## CF4 adsorbed on bare cubic TaN(100), distorted, coverage 0.65 per nm², intact
r2SCAN+rVV10 results
remark: the program warned about an electronic state; the thin slab distorts; the surface is metastable, as it has a lower form; at best metastable, as a reacted form is lower in r2SCAN+rVV10
shortest F-Ta bond length between adsorbate and surface: 2.71 Å
largest C-F bond length change upon adsorption: 0.020 Å